DFT results

- PtRh2Ru (space group I-4m2): DFT-LDA E_form 0.00 eV atom⁻¹